Simulation summary

## AuGaS2 in I-42d
r²SCAN results
energy of formation: -0.45 eV/atom

## TiIrRh in P2/m, 1 + 1 superlattice
vdW-DF2 results
remark: doubtful: it includes the strain energy of another functional's geometry
energy of formation: -0.63 eV/atom

## triclinic Ba2La2Cu2Se3S3 in P-1, triclinic, 2:2 superlattice
PET-MAD-S 1.6 (machine-learned potential) results
energy of formation: -1.93 eV/atom

## monoclinic CoAgCu4 in C2/m, monoclinic, 2:2 superlattice
PBEsol results
energy of formation: 0.18 eV/atom

## cubic Laves phase HfCr2
PBEsol results
energy of formation: -0.10 eV/atom

## orthorhombic VWBC in Pmm2, orthorhombic, 2:2 superlattice
r²SCAN-L results
remark: doubtful: it includes the strain energy of another functional's geometry
energy of formation: -0.20 eV/atom

## L12 Pt3Pb in Pm-3m
PBEsol results
energy of formation: -0.08 eV/atom

## BaLa2Fe in R3m
MACE-MPA-0 (machine-learned potential) results
energy of formation: 0.15 eV/atom

## trigonal Rb2InGaAs2H2 in P3m1, trigonal, 2:2 superlattice
MS0 results
remark: doubtful: it includes the strain energy of another functional's geometry
energy of formation: -0.41 eV/atom

## monoclinic InBiV2O8 in P2/c, monoclinic, 2:2 superlattice
vdW-DF-cx results
remark: doubtful: it includes the strain energy of another functional's geometry
energy of formation: -2.18 eV/atom

## hexagonal Pd3Cd in P63/mmc, hexagonal
r²SCAN results
energy of formation: -0.29 eV/atom

## orthorhombic NbNiPt in Pmmm, orthorhombic, 1:1 superlattice
rMS-RPBEl results
remark: doubtful: it includes the strain energy of another functional's geometry
energy of formation: -0.52 eV/atom